Calculated properties

According to r2SCAN+rVV10, Mn3HgTe4 (P1) (+3% uniaxial strain along [010]) has a magnetic moment per atom of 0.0 Bohr magnetons per atom.
According to GGA-PBEsol, Co4Pt (Immm) has a magnetic moment per atom of 1.4 Bohr magnetons per atom.
At the GGA-PBEsol level, MgHg2MnTe4 (P-4m2) (remark: not the ground state) shows a magnetic moment per atom of 0.6 Bohr magnetons per atom.
According to GAM, NiCN2 (R-3m) (-3% biaxial strain in the (0001) plane) has a magnetic moment per atom of 0.0 Bohr magnetons per atom.
According to HSE, MnNi5 (Cmmm) has a magnetic moment per atom of 1.3 Bohr magnetons per atom.
According to HSE, Cr2WRh9 (P-3m1) has a magnetic moment per atom of 0.4 Bohr magnetons per atom.
At the OFR2 level, Sr2MnO3 (C2/m) shows a magnetic moment per atom of 0.6 Bohr magnetons per atom.
At the rMS-RPBEl level, ZrTaFe2 (P4/mmm) shows a magnetic moment per atom of 0.3 Bohr magnetons per atom.